With r²SCAN+rVV10//rev-vdW-DF2, we obtain for SiH3* ⟶ SiH2* + H* at the Si-terminated (011) facet of RhSi (MnP structure type, lattice constants b < a < c) (remark: not checked against measurements) a reaction energy (each species adsorbed separately) of -0.11 eV.
Calculations on a C–H defect pair (C_O–H_i) in α-Al2O3 (charge 0, spin 1/2, about C1 symmetry, nucleus: O with 4 Al at 1.87 to 1.99 Å, 2.7 Å from the atom with the most spin) with HSE06 yield a net p spin on the atom (in its PAW sphere) of 0.030 electrons.
With a collision-limit estimate on ωB97M-V//PBE0-D3(BJ) with Lindemann falloff, we obtain for the gas-phase reaction Co(tmeda)Cl2 → CoCl2 + tmeda (tmeda: tetramethylethylenediamine) (remark: not checked against measurements; unsure, as CCSD(T) disagrees) a log10 of an upper bound on the rate constant in s⁻¹ (300 °C, in 100 Pa of N2) of -0.8.
With r²SCAN+rVV10, we obtain for AlCl3/Si(110):H, with each top-layer Si bonded to a single H (coverage 0.80 per nm², intact) (remark: some Bader basins are ill defined) a net Bader charge on the adsorbate of -0.01 e.
With r²SCAN+rVV10, we obtain for the reaction CF3C2H4SH → C3H4F3S* + H* (by C-H scission) on bare Mo(110) surface (1.12 nm² cell) a Bader charge of the reacting C atom at the transition state of -0.14 e and a Bader charge of the reacting H atom at the transition state of -0.17 e.
With rev-vdW-DF2, we obtain for an ordered monolayer of the thiol C10H5F17S (R-SH → RS* + ½ H2, R = 1H,1H,2H,2H-perfluorodecyl) on bare Ta(110) (3.72 molecules per nm², 2 per cell) (remark: this kind of calculation missed its lab check) a monolayer thickness (from the uncoated surface's top atom to the molecules', not counting H) of 15.1 Å.
With ωB97X-D3(BJ), we obtain for gaseous YCl2I⁻ (doublet, anion of: dichloroiodoyttrium) a zero-point energy of 0.061 eV.
With rev-vdW-DF2, we obtain for CF3C(O)CC(CF)O on Al-terminated θ-CuAl2(001) (remark: the surface itself rearranges; some starts fell apart, so it may be short-lived) a net Bader charge on the adsorbate of -3.37 e, a work function change on adsorption (one adsorbate per 1.83 nm²) of 0.72 eV and a highest harmonic wavenumber of the adsorbate of 1521 cm-1.
With transition-state theory on r²SCAN+rVV10, we obtain for the reaction O-H* + MoO2Cl2 → O-MoO2Cl* + HCl at a full inhibitor layer of butanethiol (bound by BuSH + OH* → C4H9S* + H2O; 4.1 per nm²), less one molecule per cell, on a-MoO3 with 4.1 OH/nm² (Mo native oxide model) (1.46 nm² cell, gas at 10 Pa) (remark: not checked against measurements; one patch of a glass that a learned potential made; with estimated vibrations) a Arrhenius activation energy of the reaction from the adsorbed state (400 °C) of 0.85 eV, a log10 of the prefactor of the reaction from the adsorbed state in s⁻¹ (400 °C) of 13.2, a log10 of the rate constant of the reaction from the adsorbed state in s⁻¹ (400 °C) of 6.8, a log10 of the reverse rate constant in s⁻¹ (400 °C) of 12.8 and a log10 of the reaction probability per collision (400 °C) of -3.4.
With r²SCAN+rVV10, we obtain for La,Al-codoped polar orthorhombic (Pca2_1) Hf0.5Zr0.5O2 with La on 6.25% and Al on 6.25% of the cation sites and compensating vacancies on 3.12% of the O sites (stress-free, one quasi-random Hf14Zr14La2Al2O62 cell) (remark: the polar phase is strongly distorted) an effective coordination number of Al of 4.8, a mean bond length of Al of 1.887 Å, an effective coordination number of O of 3.1 and a mean bond length of O of 2.114 Å.
Calculations on Ru in an interstitial position (Ru_i) in monoclinic HfO2 (charge +2, spin 1, about Ci symmetry, nucleus: O with 1 Ru at 2.00 Å and 3 Hf at 2.18 to 2.21 Å, 2.0 Å from the atom with the most spin, mean of 2 alike) with HSE06 (remark: the ground state is unsure) yield a principal ¹⁷O hyperfine value (smallest in size) of 1.10 MHz, a principal ¹⁷O hyperfine value (middle in size) of 2.02 MHz, a principal ¹⁷O hyperfine value (largest in size) of -12.6 MHz and a core-polarization part of the isotropic ¹⁷O hyperfine coupling of 3.24 MHz.
With DLPNO-CCSD(T)/CBS//B3LYP-D4 plus ωB97M-V/SMD solvation, we obtain for the aqueous cleavage of the B-N bond of B(OH)2-NHB(NH2)2 (a cluster model of boron nitride) by acid hydrolysis with H3O⁺ (3 further explicit waters, etchant at 1 mol/L, associative path) (remark: this method missed its lab check) a Gibbs energy of the reactant complex relative to the separated reactants (25 °C) of -11.6 kJ/mol, a Gibbs energy of the first transition state relative to the separated reactants (B-O forms, 25 °C) of 37.0 kJ/mol, a Gibbs energy of the first intermediate relative to the separated reactants (adduct, 25 °C) of 18.4 kJ/mol, a Gibbs energy of the second transition state relative to the separated reactants (H transfer, 25 °C) of 27.5 kJ/mol, a Gibbs energy of the second intermediate relative to the separated reactants (adduct, 25 °C) of 17.5 kJ/mol and a Gibbs energy of the product complex relative to the separated reactants (25 °C) of -30.2 kJ/mol.
With r²SCAN on HSE06 geometries, we obtain for B on Si's site next to a vacancy of Si in zinc-blende SiGe (F-43m) (an ordered alloy, charge 0, spin 1/2, about Cs symmetry, nucleus: B with 4 Ge at 2.07 to 2.18 Å, part of the defect, 6.01 Å from the atom with the most spin) (remark: in a test radical the isotropic part was over 25% off the all-electron value) an isotropic ¹¹B hyperfine coupling a of 1.72 MHz and an axial ¹¹B hyperfine coupling b (A∥ = a + 2b) of 0.57 MHz.
With r²SCAN+rVV10, we obtain for layer-ordered wurtzite AlN with B on 25% of cation sites, filling one basal plane after the next adjacent one (stress-free, Al36B12N48 cell, lowest unconstrained path found for polarization reversal in 48 formula units) a volume per cation site (at the transition state) of 20.06 Å³, a c/a ratio (at the transition state) of 1.558 and a computed band gap (at the transition state) of 3.99 eV.
With r²SCAN+rVV10, we obtain for a top Al atom (originally bonded to 4 F and 2 O) carrying 3 CH3 (the surface has 3 F fewer) on amorphous-phase AlOF (in a rebuilt form of the surface, 1.39 nm² cell) (remark: a state may be metastable; one site of one small amorphous model) a Bader charge of the Al atom of 2.43 e, a total Bader charge of the ligands of -2.28 e, an outward displacement of the Al atom of 2.05 Å, a length of the Al atom's shortest bond to the surface of 1.79 Å and a number of the Al atom's remaining bonds to the surface of 1.
With HISS, we obtain for Pd on Si's site in beta-Si3N4 (P63/m) (net spin 1 μB at charge -3 and 0 μB at charge -4) (remark: an unsure charge correction; such values missed their lab check) a vertical photoionization energy (electron release from charge -4) of 2.64 eV and a vertical emission energy if radiative (hole capture at charge -4) of 3.99 eV.
With r²SCAN, we obtain for near-interface oxygen vacancy in a-HfO2/a-InGaZnO4 (2.8 Å into the amorphous InGaZnO4 from interface 2, at a site bonded to 1 Ga + 2 In + 1 Zn, Fermi level at the VBM of amorphous InGaZnO4, against O2 molecules) (remark: one site in one model; not checked against measurements) a formation energy (charge 0) of 3.98 eV.
Calculations on the 4H phase of SrHfO3 (stress-free, space group P31c) with r²SCAN+rVV10 (remark: not checked against measurements; the 4H hexagonal cell's phonons weren't tested) yield a mean bond length of Sr of 2.569 Å, an effective coordination number of Sr of 5.7, a mean bond length of Hf of 2.084 Å and an effective coordination number of Hf of 5.9.
With ωB97M-V/SMD//B3LYP-D4, we obtain for the Si-Si bond-breaking attack of OH⁻(aq) on the Si(OH)3-SiH2OH cluster model of silicon (3 further explicit waters, etchant at 1 mol/L, associative path) (remark: this method missed its lab check) a Gibbs energy barrier at 25 °C (largest rise from the reactants or any minimum reached first) of 45.2 kJ/mol, a log10 of the Eyring rate per bond in s⁻¹ (25 °C, 1 mol/L of etchant) of 4.9 and a log10 of the second-order Eyring rate constant per bond in L mol⁻¹ s⁻¹ (25 °C, dilute limit) of 7.8.
With PBEsol on HSE06 geometries, we obtain for an As–vacancy defect pair (AsN–VGa) in wurtzite GaN (charge -2, spin 1/2, about Cs symmetry) a net spin on all the As atoms of 0.29 electrons, a net spin on all the Ga atoms of 0.18 electrons and a net spin on all the N atoms of 0.54 electrons.
Calculations on an O atom (bonded to 1 In and 2 Ga; 3.04 Å from the defect) at an O vacancy holding one H (charge +1; as H on metal; the missing O was bonded to 2 In, 1 Ga and 1 Zn; nearest metals Ga at 1.9 Å, Zn at 2.5 Å, In at 2.7 Å, In at 3.1 Å and In at 3.6 Å) in a-In–Ga–Zn–O with cation ratio In:Ga:Zn = 3:2:1 with r²SCAN (remark: not checked against measurements; a learned potential made the glass; without the cell's charged background, about 0.2 eV higher per unit of positive charge; with the core hole its sign may differ) yield an initial-state O 1s binding-energy shift (relative to its element's mean in the defect-free film) of 0.08 eV and an initial-state O 1s binding-energy shift (relative to the same atom without the defect) of 0.01 eV.
With r²SCAN, we obtain for an O vacancy holding one H (charge -1; with two electrons trapped on metals) in amorphous In-Ga oxide (In:Ga = 1:2) (remark: not checked against measurements; a learned potential made the glass; without the cell's charged background, about 0.2 eV higher per unit of positive charge; with the core hole its sign may differ; some sites may ionize in a larger cell; most sites are probably less stable than at charge +1) an initial-state O 1s binding-energy shift (averaged over the O within 4 Å of the defect, relative to the same atoms without it, mean over 5 sites) of -0.03 eV, an initial-state O 1s binding-energy shift (averaged over the O within 4 Å of the defect, relative to the same atoms without it, lowest of 5 sites) of -0.22 eV and an initial-state O 1s binding-energy shift (averaged over the O within 4 Å of the defect, relative to the same atoms without it, highest of 5 sites) of 0.18 eV.
With LDA, we obtain for wurtzite AlN with 25% Y on the cation sublattice, the Y atoms occupying only every other basal plane (stress-free, Al36Y12N48 cell) (remark: the same calculation in r2SCAN+rVV10 missed its lab check) an electromechanical coupling kt² of 9.1 %.
Calculations on the gas-phase reaction InF2Cl → InFCl + F with PBE0-D3(BJ) yield a In-F distance to the leaving ligand in the reactant of 1.923 Å, a total Wiberg-Mayer bond order to the leaving ligand of 0.66, a relaxed force constant of the bond that breaks of 367 N/m, a Bader charge on the leaving ligand in the reactant of -0.70 e and an electronic dissociation energy to unrelaxed fragments of 424 kJ/mol.
With r²SCAN+rVV10, we obtain for the reaction O(g) → O(surface) on initially unpassivated aluminum (110) surface with oxygen adsorbed to an areal density of 4.4 atoms/nm² (0.90 nm² cell) (remark: this method missed its lab check; a rebuilt layer, which a real surface needn't reach) a mean reaction energy (from zero up to this coverage) of -7.40 eV.
With LAK on r²SCAN geometries, we obtain for an O atom (bonded to 2 In, 1 Ga and 1 Zn; 2.68 Å from the defect) at interstitial H (charge +1; as a hydroxyl; nearest metals Zn at 2.5 Å, In at 2.7 Å, Ga at 2.8 Å, Ga at 3.0 Å and In at 3.1 Å) in a-In–Ga–Zn–O with cation ratio In:Ga:Zn = 3:1:2 (remark: such values missed their lab check; a learned potential made the glass; the structure isn't a minimum in HSE06) a quadrupole coupling C_Q of ¹⁷O of 3.03 MHz.
With rev-vdW-DF2, we obtain for Al(CH3)2BrCl adsorbed on Al-terminated γ-TiAl(110) a shortest bond from adsorbate Br to surface Al of 2.58 Å, a shortest bond from adsorbate Cl to surface Al of 2.41 Å, a Al-Br bond length within the adsorbate of 2.49 Å, a longest Al-C bond length within the adsorbate of 1.96 Å and a Al-Cl bond length within the adsorbate of 2.32 Å.
With rev-vdW-DF2, we obtain for the elementary step SiH2I2* → SiH2I* + I* on the Ni-terminated (100) surface of δ-Ni2Si (axes b < a < c) (remark: this method missed its lab check; it probably has a faster way to split) an energy of the transition state relative to the gas-phase reactant of -2.34 eV.
With r²SCAN+rVV10, we obtain for an inhibitor layer of thiophene (bound by thiophene → C4H3S* + ½ H2) on TiN(100) (clean surface) (1.78 nm² cell, 0.6 molecules per nm²) (remark: its electronic state is in doubt; this layer may not form) a work function of 3.08 eV.
Calculations on an O atom (neighbours Zn at 1.93 Å (which has 3 O), Zn at 2.04 Å (4 O), Zn at 2.07 Å (4 O), Zn at 2.11 Å (4 O); 2.14 Å from the defect) at an O vacancy (charge +1; the missing O was bonded to 4 Zn; nearest metals Zn at 1.8 Å, Zn at 2.2 Å, Zn at 2.2 Å, Zn at 2.5 Å and Zn at 3.3 Å) in non-crystalline Ga-Zn oxide of metal composition Ga:Zn = 1:2 with r²SCAN (remark: not checked against measurements; a learned potential made the glass; it may ionize in a larger cell; this form is never the stable one in HSE06) yield an isotropic ¹⁷O hyperfine coupling of -90.0 MHz, a principal ¹⁷O hyperfine value (smallest in size) of -80.0 MHz, a principal ¹⁷O hyperfine value (middle in size) of -81.0 MHz and a principal ¹⁷O hyperfine value (largest in size) of -108 MHz.
With ωB97X-D3(BJ), we obtain for gaseous Rh(acac)(chd)⁻ (doublet, anion of: (acetylacetonato)(1,3-cyclohexadiene)rhodium) a Hirshfeld charge on the Rh atom of 0.25 e, a Hirshfeld charge on the acetylacetonato ligand of -0.57 e, a Hirshfeld charge on the 1,3-cyclohexadiene ligand of -0.68 e, a Hirshfeld spin population on the Rh atom of 0.66, a Hirshfeld spin population on the acetylacetonato ligand of 0.05 and a Hirshfeld spin population on the 1,3-cyclohexadiene ligand of 0.29.
Calculations on Zn on Si's site in 4H-SiC (P63mc) (4H polytype, charge 0, spin 1, on the hexagonal site of Si, about Cs symmetry, nucleus: Si with 4 C at 1.85 to 1.89 Å, 1.85 Å from the atom with the most spin, mean of 2 alike) with DD-PBE0 on HSE06 geometries (remark: the isotropic part lacks core polarization) yield an isotropic ²⁹Si hyperfine coupling a of 9.42 MHz and an axial ²⁹Si hyperfine coupling b (A∥ = a + 2b) of -0.43 MHz.